Calculated properties

Q: What does GGA-PBEsol give for a substitutional Zn impurity at the Cd site (Zn_{Cd}) in rhombohedral NiCdF6 (space group R-3) (substitution level 1/4) (remark: doubtful: two programs disagree under PBEsol)?
A: The median photon energy of the optical transitions is 3.174 eV.

Q: What does HSE give for a neutral vacant Pt site (Va_{Pt}) (site 2 of 5) in tetragonal RuPt14Pd (space group P4/mmm) (supercell size: 32 atoms, reference: pure elements) (remark: doubtful: it includes the strain energy of another functional's geometry)?
A: The formation energy E_f is 1.3 eV.

Task: estimate the r2SCAN+D3(BJ)+SOC result for antiperovskite Ca3SnO (space group Pm-3m).
Answer: calculated electronic gap between occupied and empty levels 0.000 eV

Task: estimate the LDA result for a substitutional In impurity at the Zr site (In_{Zr}) (12-fold site) in tetragonal Zr5Te4 (space group I4/m) (substitution level 1/15) (remark: doubtful: it includes the strain energy of another functional's geometry).
Answer: substitutional energy 0.7 eV

Task: estimate the r2SCAN+D3(BJ)-ATM result for In4Ga3Te6Se (space group P-1).
Answer: DOS within ~0.4 eV of E_F 0.425 states/eV per atom

Q: What does TPSS give for monoclinic La4B2O2N3 (space group Cm) (remark: doubtful: it includes the strain energy of another functional's geometry)?
A: The formation energy is -1.8 eV/atom.

Q: What does rev-vdW-DF2 give for monoclinic TaWS3Se (space group Cm) (remark: doubtful: it includes the strain energy of another functional's geometry)?
A: The formation energy is -1.0 eV/atom.

Task: estimate the PET-OMat-S (machine-learned potential) result for a neutral vacant Te site (Va_{Te}) (site 2 of 3) in trigonal W2Mo2S5Te3 (space group P3m1) (supercell size: 48 atoms, reference: pure elements) (remark: doubtful: it includes the strain energy of another functional's geometry).
Answer: formation energy E_f 1.7 eV

Q: What does GGA-PBEsol give for a neutral interstitial C atom (C_{i}) in hexagonal Pt3Ag (space group P-6m2) (calculated in a cell of 36 atoms)?
A: The DOS within ~0.4 eV of E_F is 1.000 states/eV per atom.

Task: estimate the GGA-PBEsol result for a neutral Cu vacancy (next to 10 Cu and 2 Sn) in Cu8Sn (space group I4/mmm) (27-atom cell, Cu-rich).
Answer: formation energy E_f 0.7 eV

Task: estimate the GGA-PBEsol result for trigonal ordered Zr0.75Ti0.25As(11-20) surface (space group P3m1) (7.5 Å slab).
Answer: E_vac − E_F 4.1 eV

Task: estimate the HSE result for monoclinic KAuI4 (space group P21/c).
Answer: calculated minimum direct band gap 1.120 eV

Task: estimate the r²SCAN result for cubic BaPbFeNbO6 (space group F-43m).
Answer: magnetic moment per atom 0.5 μB per atom

Q: What does vdW-DF-cx give for a neutral vacant Au site (Va_{Au}) (next to 6 Ba and 1 Pd) in rhombohedral Ba6PdAu2Ag (space group R3) (calculated in a cell of 30 atoms)?
A: The DOS within ~0.4 eV of E_F is 0.596 states/eV per atom.

Task: estimate the LDA result for tetragonal Mg2CdZnO4(100) surface (space group I-42m) (7.1 Å slab).
Answer: electron affinity χ 6.2 eV

Q: What does HSE give for trigonal MgAu2AgAl2(10-10) surface (space group P-3m1) (11.6 Å slab) (remark: doubtful: it includes the strain energy of another functional's geometry)?
A: The γ_surf is 1.2 J/m².